Simulation summary

A 2D sheet of CdBrI (-0.8% biaxial strain in its plane) was studied in GGA-PBE, where its strain energy E_s equals 0.736 meV/atom and its mean in-plane 2D stress (positive = tensile) equals -0.281 N/m. Within r²SCAN, ordered AlAs0.75Sb0.25 (No. 160) (at 4 GPa) is found to have a hole effective mass m_h* harmonically averaged over directions of 0.285 m_e. YScN2 (No. 123) (+5.4% shear strain between [001] and [110]) was studied in GGA-PBE, where its mean nearest-neighbour (NN) spacing equals 2.362 Å, its minimum distance from N to its nearest neighbors equals 2.362 Å and its longest N bond length in the first coordination shell equals 2.369 Å. zinc-blende GaP (F-43m) was studied in PBEsol0, where its computed energy gap equals 2.85 eV. Measurements on it find a band gap of 2.24 eV (300 K). Within GGA-PBE, Ag3Cu3Al2 (R-3m) (remark: doubtful: it includes the strain energy of another functional's geometry) is found to have an E_form of -0.04 eV/atom. Within HSE, Hg2AsBr (No. 156) is found to have a computed energy gap of 0.00 eV. Pd3Mg3Al2 (No. 25) was studied in GGA-PBE, where its V/N equals 16.5 Å³ per atom. Within PW91, ordered Sn0.25Si0.75 (No. 156) is found to have a computed energy gap of 0.00 eV. ordered ScCl1.5Br1.5 (No. 6) was studied in PET-MAD-S 1.6 (machine-learned potential), where its E_form equals -2.19 eV/atom. Within r2SCAN+D4, NaInBr4 (No. 156) (remark: without LO-TO splitting) is found to have a highest Γ-point phonon frequency of 183 1/cm. Within AM05, B20 CoGe is found to have a wavenumber of the lowest-lying optical phonon at the Brillouin zone centre (negative if imaginary) of 146.2 1/cm. PtNiSi2 (No. 26) (-1.2% uniaxial strain along [010]) was studied in GGA-PBEsol, where its longest Ni bond length in the first coordination shell equals 2.759 Å and its average transverse strain equals 0.403 %. B2NAs (No. 187) was studied in DFT-LDA, where its V/N equals 12.9 Å³ per atom. ordered K0.5Li0.5NbO3 (No. 160) (R3m order with 40% unlike pairs) was studied in GGA-PBE, where its theoretical density equals 3.182 g/cm³ and its mean nearest-neighbour (NN) spacing equals 1.934 Å. Al2InN3 (No. 164) was studied in MACE-MPA-0 (machine-learned potential), where its E_form equals -0.65 eV/atom. Within GFN1-xTB (tight binding), ordered Si0.5Sn0.5 (No. 51) is found to have a wavenumber of the lowest-lying optical phonon at the Brillouin zone centre (negative if imaginary) of 18.08 1/cm.